Computed values

- adsorbate-free GaP(110), etch step HF(g) → F (on 1 Ga) + H (on 1 P) (HF splitting its H-F bond, starting over Ga and P), in-plane supercell area: 1.25 nm2: HSE06-D3(BJ)//r2SCAN+rVV10 (remark: not checked against measurements) adsorption energy before reaction (negative if bound) -0.58 eV, energy of reaction, separated reactants to product -0.88 eV, energy of reaction ΔE<sub>r</sub> for the same dissociation to the most energetically favorable product found (referenced to separated reactants, bonding not necessarily as written) -1.12 eV
- amorphous SiO<sub>2</sub> with 4.1×10¹⁴ F atoms/cm², ligand transfer F* + B(CH3)3 → CH3* + BF(CH3)2, which hands CH3 to a top Si atom (originally bonded to 3 O and 1 F), in-plane supercell area: 1.45 nm2: r2SCAN+rVV10 (remark: not checked against measurements; one patch of a glass that a learned potential made; the surface is metastable, as it has a lower form) adsorption energy before reaction (negative if bound) -0.47 eV, ΔE<sub>r</sub> from isolated reactants to desorbed products -0.17 eV, E(adsorbed products) − E(separated reactants) -0.65 eV, desorption energy of the gaseous reaction product 0.48 eV
- NH<sub>2</sub>/NH-terminated β-Si<sub>3</sub>N<sub>4</sub>(0001) (6.0 NH<sub>2</sub>/nm², 6.0 NH/nm²), etch step (*N)2(*NH)Si(OCH3) + H2O(g) → (*N)2(*NH)Si(OH) + CH3OH(g) (H2O replacing OCH3), lateral cell size: 1.50 nm²: HSE06-D3(BJ)//r2SCAN+rVV10 with a CCSD(T) cluster correction (remark: not checked against measurements) reactant adsorption energy (negative if bound) -0.47 eV, relative energy of the separated products (separated reactants = 0) -0.20 eV, final-state energy relative to the separated reactants (products still adsorbed) -0.76 eV, energy required to desorb the volatile reaction product 0.56 eV
- OH-covered wurtzite ZnO(0001) with 5.6 bridging OH groups per nm², reaction O-In(acac)2* + H2O → O-In(OH)(acac)* + Hacac (co-reactant's ligand exchange; following O-H* + In(acac)3 → O-In(acac)2* + Hacac; the grafted In is bonded to one O and one OH of the surface), 1.08 nm² simulation cell: HSE06-D3(BJ)//r2SCAN+rVV10 (remark: not checked against measurements; the polar slab has an unscreened field) adsorption energy before reaction (negative if bound) -1.07 eV, reaction energy after desorption of the gaseous product, relative to the separated reactants 0.78 eV, energy change from the separated reactants to the separated products, at the energetically preferred site found 0.76 eV, reaction energy excluding product desorption (separated reactants to adsorbed products) -0.14 eV, energy cost of desorbing the gaseous product from the surface 0.92 eV
- hydroxylated monoclinic HfO2(001), with 7.6 bridging OH per nm², reaction O-AlEt2* + H2O → O-AlEt(OH)* + C2H6 (co-reactant's ligand exchange; following O-H* + AlEt3 → O-AlEt2* + C2H6; the grafted Al is bonded to two O of the surface), 1.06 nm² cell: rev-vdW-DF2//r2SCAN+rVV10 (remark: not checked against measurements) reactant adsorption energy (negative if bound) -0.90 eV, ΔE from infinitely separated reactants to infinitely separated products -2.20 eV, energy change on going from infinitely separated reactants to surface-bound products, before any desorb -2.51 eV, ΔE for desorption of the volatile product 0.30 eV
- β phase of the clean GaAs(001)-c(4×4) surface, reaction Sb(CH3)3(g) → Sb(CH3)2* + CH3* (dissociative adsorption) at the two atoms of one dimer (bare As and bare As), middle dimer of the dimer group, 1.28 nm² slab cell: rev-vdW-DF2//r2SCAN+rVV10 (remark: not checked against measurements) adsorption energy before reaction (negative if bound) -0.43 eV, energy change from the separated reactants to the product, at the best site located -0.66 eV
- Ge(111), with one F on each top Ge atom, etch step (*Ge)3GeF + H2O(g) → (*Ge)2GeF(OH) + *GeH (H2O breaking the Ge-Ge back bond), 1.25 nm² cell: HSE06-D3(BJ)//r2SCAN+rVV10 (remark: not checked against measurements) adsorption energy before reaction (negative if bound) -0.45 eV, energy of reaction, separated reactants to product 0.67 eV
- H-covered 3C-SiC(001)(2×1), reaction SiH3(g) + H* → SiH4(g) (abstraction by a radical) at a surface Si atom, 1.52 nm² simulation cell: ωB97M-V//r2SCAN+rVV10 (remark: not checked against measurements) adsorption energy before reaction (negative if bound) -0.28 eV, reaction energy after desorption of the gaseous product, relative to the separated reactants -0.23 eV, reaction energy excluding product desorption (separated reactants to adsorbed products) -0.38 eV, energy cost of desorbing the gaseous product from the surface 0.16 eV
- pristine anatase TiO<sub>2</sub>(101), ligand transfer O* + CCl4 → O-CCl3* + Cl*, which hands Cl to a top Ti atom (originally bonded to 5 O), in-plane supercell area: 1.55 nm2: rev-vdW-DF2//r2SCAN+rVV10 (remark: not checked against measurements) adsorption energy before reaction (negative if bound) -0.46 eV, energy of reaction, separated reactants to product -1.38 eV
- hydroxylated rutile SnO2(110), with 4.7 terminal OH and 4.7 bridging OH per nm², reaction O-H* + Si2Cl6 → O-Si(SiCl3)Cl2* + HCl (first ligand exchange; SiCl3 = trichlorosilyl), 1.29 nm² cell: r2SCAN+rVV10 (remark: not checked against measurements; sensitive to the slab's thickness) adsorption energy before reaction (negative if bound) -0.52 eV, reaction energy after desorption of the gaseous product, relative to the separated reactants -0.54 eV, energy change from the separated reactants to the separated products, at the energetically preferred site found -0.65 eV, reaction energy excluding product desorption (separated reactants to adsorbed products) -0.73 eV, energy cost of desorbing the gaseous product from the surface 0.19 eV
- LiF(100) slab, ligand transfer F* + Al(C2H5)3 → C2H5* + AlF(C2H5)2, which hands C2H5 to a top Li atom (originally bonded to 5 F), in-plane supercell area: 1.18 nm2: RPBE//r2SCAN+rVV10 (remark: not checked against measurements) adsorption energy before reaction (negative if bound) 0.06 eV, ΔE<sub>r</sub> from isolated reactants to desorbed products 1.76 eV, E(adsorbed products) − E(separated reactants) 1.87 eV, desorption energy of the gaseous reaction product -0.11 eV
- (11-20)-oriented AlN surface, otherwise free of adsorbates, reaction H2(g) + C2H5* → H* + C2H6(g) (exchange with a surface group; the molecule's H atom bonds to the surface group's C atom, and the rest of the molecule stays on the surface) at a surface Al atom, with H bonded to a neighboring N, cell area 1.07 nm²: HSE06-D3(BJ)//r2SCAN+rVV10 (remark: not checked against measurements) reactant adsorption energy (negative if bound) -0.25 eV, ΔE from infinitely separated reactants to infinitely separated products -0.20 eV